Task: estimate the scalar-relativistic r2SCAN result for the calcium–molybdenum neutral-atom pair in isolation (lowest electronic state found, relative to the separate atoms) (remark: not checked against measurements).
Answer: interaction energy at a separation of 1.2 Å 50.26 eV, interaction energy at a separation of 1.3 Å 32.62 eV, interaction energy at a separation of 1.4 Å 20.75 eV, interaction energy at a separation of 1.5 Å 13.00 eV, interaction energy at a separation of 1.6 Å 8.059 eV and interaction energy at a separation of 1.8 Å 3.286 eV

Q: What does r2SCAN with HSE06 band edges give for the Ta interstitial (Taᵢ) in α-quartz germanium dioxide (P3₁21, trigonal) (remark: a lower state may be missing; a further charge may be stable)?
A: The maximum stable charge state is 5 e.

Task: estimate the r2SCAN+rVV10 result for Al,Ce-codoped polar orthorhombic (Pca2_1) Hf₀.₅Zr₀.₅O₂ with Al on 6.25% and Ce on 3.12% of the cation sites and compensating vacancies on 1.56% of the O sites (stress-free, one quasi-random Zr15Hf14Al2CeO63 cell).
Answer: cell volume per cation 33.34 Å³ and average anion off-centering along the polar direction, relative to the fluorite sites 0.252 Å

Q: What does r²SCAN give for the coherent twin boundary with (111) as the twin plane in germanium (Fd-3m, cubic) (with 10×10²⁰ free electrons per cm³) (remark: not checked against measurements)?
A: The planar fault energy is 22.7 mJ/m².

Task: estimate the PBEsol ΔSCF on r2SCAN+rVV10 geometries result for a surface Ga atom (bonded to 3 O, and to Cl of the adsorbate; 0.1 Å below the adsorbate-free surface's top heavy atom; one of 2 alike) beside the adsorbed product of the step MoO2Cl2 → MoO2Cl* + Cl* on bare β-Ga2O3(010) (coverage 0.73 per nm²) (remark: its lab check passed, but had no case like this; the surface is metastable, as it has a lower form; its calibration, in a metal, may not carry over; the product may have lower forms).
Answer: E_B(Ga 2p3/2) (adsorbate-free surface E_vac = 0, calibrated to one experimental line) 1123.54 eV

Task: estimate the scalar-relativistic r2SCAN result for the tin–osmium neutral-atom pair in isolation (lowest electronic state found, classical scattering by the repulsive part of the potential, Sn striking Os at rest, by laboratory energy) (remark: not checked against measurements).
Answer: elastic stopping cross section at 162 eV 428 eV Å², elastic stopping cross section at 487 eV 841 eV Å², elastic stopping cross section at 1624 eV 1620 eV Å² and elastic stopping cross section at 4872 eV 2750 eV Å²

Q: What does ωB97M-V/SMD//B3LYP-D4 give for the aqueous cleavage of the Si-O bond of Si(OH)3-OPO(OH)2 (a cluster model of phosphosilicate glass) by water (helped by H3PO4) (3 further explicit waters, etchant at 1 mol/L, associative path) (remark: this method missed its lab check)?
A: The relative Gibbs energy of the pre-reactive complex (25 °C, separated reactants as zero) is -7.8 kJ/mol, the G_rel of the 1st TS (forming Si–O bond, 25 °C, zero at separated reactants) is 31.7 kJ/mol, the Gibbs free energy of the first intermediate (adduct) relative to the separated reactants at 25 °C is 20.1 kJ/mol, the Gibbs free energy of the second intermediate (adduct) relative to the separated reactants at 25 °C is 32.5 kJ/mol, the relative Gibbs energy of TS3 (Si-O scission, 25 °C, separated reactants = 0) is 32.9 kJ/mol and the Gibbs free energy of the product complex relative to the separated reactants at 25 °C is 5.1 kJ/mol.

Q: What does PBEsol ΔSCF on HSE06 geometries give for a Ga atom (bonded to 3 N at 1.87 to 1.89 Å; 1.0 Å into the GaN from the interface at the Ga face (0001) of GaN) in a stack of GaN/SiO₂ heterostructure formed on the polar surfaces of GaN (remark: atoms' shifts narrowly missed their lab check; one small model of the interface)?
A: The gallium 2p binding energy minus its average over the interior of the GaN is 0.80 eV, the Ga 2p core-level shift in the initial-state approximation, referenced to the mean line inside the GaN is 0.74 eV and the Ga 2p binding-energy shift due to final-state effects (reference: average line inside the GaN) is 0.06 eV.

Task: estimate the HSE06 on r2SCAN geometries result for the P-4m2 phase of Si₃Ge in which indium substitutes for 4.17% of the silicon atoms (1.5×10²¹ dopants per cm³) (ordered alloy, periodic array of neutral dopants, site beside 2 Si and 2 Ge, at the undoped r2SCAN lattice, site symmetry mm2, no spin-orbit coupling) (remark: not checked against measurements; another form is close in energy, and other methods may prefer it).
Answer: depth of E_F below the valence-band edge for rigid undoped-host bands with the same hole count 0.423 eV and DOS at the Fermi level in the rigid-band approximation (undoped host, same hole density) 5.9e+21 per eV per cm³

Q: What does r2SCAN+rVV10//rev-vdW-DF2 give for the reaction Ir(EtCp)(CO)2* + O* → Ir(EtCp)(CO)* + CO2* on Ir(111) (remark: this method puts whole depositions too far uphill)?
A: The ΔE_rxn (species adsorbed separately) is 0.35 eV.

Q: What does rev-vdW-DF2 give for Al(acac)Cl adsorbed on Al/Ni-terminated NiAl(110) (acac: acetylacetonate)?
A: The net Bader charge of the adsorbate is 0.46 e, the adsorption-induced work function change at a coverage of one adsorbate per 0.94 nm² is -0.81 eV and the highest unscaled harmonic adsorbate frequency ω_max is 3117 cm⁻¹.

Q: What does transition-state theory with Eckart tunneling on PW6B95-D3(BJ)//ωB97X-D3(BJ) give for the gas-phase conversion of the N,N'-dimethylacetamidinate complex Rh(Me-amd)(CO)₂ to RhH(Me-amd)Cl(CO)₂ by oxidative addition of HCl (Me-amd: N,N'-dimethylacetamidinate) (remark: the same calculation in ωB97M-V missed its lab check on rates; may be far slower at low pressure)?
A: The common logarithm of the high-pressure limiting rate coefficient in cm³ molecule⁻¹ s⁻¹ at 100 °C is -24.0, the common logarithm of the high-pressure limiting rate coefficient in cm³ molecule⁻¹ s⁻¹ at 200 °C is -21.8, the common logarithm of the high-pressure limiting rate coefficient in cm³ molecule⁻¹ s⁻¹ at 300 °C is -20.4 and the common logarithm of the high-pressure limiting rate coefficient in cm³ molecule⁻¹ s⁻¹ at 400 °C is -19.3.